Simulation summary

HSE06+D3(BJ) run on rhombohedral Te2Se [R3m], nanosheet, 2 ML (remark: doubtful) finished: electron affinity = 5.29 eV